DFT results

Calculations on ZrTaNb2N4 [#25] with DFT-PBEsol yield an E_f of -1.47 eV/atom. Calculations on TaNb5N6 [P-62m] (+0.8% biaxial strain in the (0001) plane) with DFT-PBEsol yield a cell parameter a of 5.159 angstrom, a lattice constant c of 5.490 angstrom, a ρ of 9.574 g/cm3, an average nearest-neighbor distance of 2.192 angstrom, a shortest Ta–neighbor distance in the first coordination shell of 2.186 angstrom and a distance from tantalum to the furthest atom in its first coordination sphere of 2.186 angstrom. With DFT-PBE, we obtain for TiTaSi2 [#6] (remark: without LO-TO splitting) a top zone-centre optical mode of 393 cm-1. Experimentally, InP (F-43m) has a band gap of 1.29 eV (298 K). With DFT-HSE06, we obtain for zinc blende indium(III) phosphide [#216] a theoretical direct band gap of 1.340 eV. With DFT-PBEsol, we obtain for W2Mo2GeSi7 [#99] an electronic DOS in a window of about ±0.4 eV centered on the Fermi energy of 0.129 states/eV per atom. Calculations on TiMo2NbS8 [#156] with GFN1-xTB (tight binding) yield a theoretical energy band gap of 0.00 eV. Calculations on FeCu3 [#123] (-1.2% isotropic strain within the (001) plane) with EAM (force field) yield an average volume per atom of 11.9 Å³ per atom. Calculations on W2Mo2S3Se5 [#6] with PBE+D3(BJ) yield a hole effective mass (harmonic mean over directions) of 0.859 m0. Calculations on ordered Mg0.25Zn0.75O [#7] with DFT-r2SCAN yield an average volume per atom of 11.9 Å³ per atom. Calculations on Ba2InNbO6 (barium indium niobate) [#123] with DFT-PBE yield a ρ of 6.481 g/cm3, an average nearest-neighbor distance of 2.200 angstrom, a cell parameter a of 4.170 angstrom, a lattice constant c of 8.523 angstrom and an average of the 6 shortest interatomic distances from the In site of 2.164 angstrom. Calculations on FePtNi [#156] ((0001) biaxial strain, ε∥ = +2%, ε⊥ = 0) with PW91 yield a net spin moment of 1.26 μB/atom. With rev-vdW-DF2, we obtain for Ge2Al2Te5 [#164] (at 2 GPa) a relative volume change of -4.488 %. With DFT-PBEsol, we obtain for CrNbO4 (chromium niobate) [#119] a maximum local spin moment of 2.359 μB. With DFT-r2SCAN, we obtain for Ag8SnSe6 [#31] (+3% isotropic strain within the (001) plane) a strain-induced change in total energy of 5.678 meV atom⁻¹ and a mean biaxial stress (tension positive) of 1.340 GPa. With DFT-PBE, we obtain for AgH4GaO4 [P2/m] an electron effective mass m* of 0.36 m0. With PBE+D3(BJ), we obtain for 2H-tin(IV) sulfide (-1.2% isotropic strain within the (0001) plane) an average volume per atom of 22.2 Å³ per atom. With rev-vdW-DF2, we obtain for LiCl [Fm-3m] (at 3 GPa) an electron effective mass m* of 0.43 m0. With DFT-PBE, we obtain for K2MnPI [#46] (+2% isotropic strain within the (100) plane) (remark: not the ground state) a theoretical energy band gap of 0.27 eV. Experiment gives ZnGa2S4 (defect chalcopyrite, I-4) a density of 3.8 g/cm³ (structure assignment uncertain). Calculations on ZnGa2S4 (zinc thiogallate) [#66] with DFT-PBEsol yield a ρ of 4.107 g/cm3, an average nearest-neighbor distance of 2.360 angstrom, a cell parameter a of 6.020 angstrom, a b lattice parameter of 9.675 angstrom, a lattice constant c of 9.250 angstrom and an average of the 8 shortest interatomic distances from the Zn site of 2.819 angstrom. With non-SCC DFTB (tight binding), we obtain for SiO2 (silicon dioxide) [#180] (uniaxial strain ∥ [0001]: -2.25%, transverse dimensions constant) a strain-induced change in total energy of 4.460 meV atom⁻¹ and a σ_uniaxial (tensile > 0) of -4.903 GPa. With DFT (LDA), we obtain for PbGe [#216] (at the lattice parameters of SnGe) a D(EF) of 0.122 states/eV per atom. Calculations on RuPt [#187] (at 2 GPa) with SCAN yield an electronic DOS in a window of about ±0.2 eV centered on the Fermi energy of 1.307 states/eV per atom and an average electron speed at the Fermi level of 3.747 10⁵ m/s. With RPBE, we obtain for Hg4STe2Se [#25] an E_f of -0.31 eV/atom. Calculations on Ti4C3N [#221] (-1.5% uniaxial deformation along [001]) with DFT-PBE yield a theoretical energy band gap of 0.00 eV. Calculations on half-Heusler HfCoBi with DFT (LDA) (remark: without LO-TO splitting) yield a top zone-centre optical mode of 227 cm-1. Calculations on a 2D sheet of ordered W0.5Mo0.5S2 (in-plane strain: -0.75%, biaxial) with DFT-PBEsol yield a hole effective mass (harmonic mean over directions) of 0.506 m0, a strain-induced change in total energy of 2.064 meV atom⁻¹ and a mean in-plane 2D stress (positive = tensile) of -1.385 N/m. With PBE+D3, we obtain for SrSbSe3 [#148] a hole effective mass (harmonic mean over directions) of 1.361 m0. With r²SCAN+rVV10, we obtain for La2YLuO6 [#156] a theoretical energy band gap of 4.54 eV. Experimentally, MgO (Fm-3m) has a bulk modulus of 160.3 GPa (isothermal). With DFT (LDA), we obtain for zinc blende magnesia an incompressibility of 132 GPa. With DFT-r2SCAN, we obtain for ZrTa6C7 [#166] (at 4 GPa) an electronic DOS in a window of about ±0.4 eV centered on the Fermi energy of 0.277 states/eV per atom. With DFT-PBE, we obtain for Fe3PtNi3 [#160] ((0001) biaxial strain, ε∥ = +2.4%, ε⊥ = 0) an average nearest-neighbor distance of 2.527 angstrom, a shortest Ni–neighbor distance in the first coordination shell of 2.492 angstrom and a distance from nickel to the furthest atom in its first coordination sphere of 2.743 angstrom. With PBE+U, we obtain for Li5EuIn [#62] an E_f of -0.14 eV/atom.